Compound  Space group  Case  Functional  Surface energy [J/m²]
Pd₂YSi  Pnma, #62  (100) facet, d_slab = 3.6 Å  DFT (r2SCAN)  1.62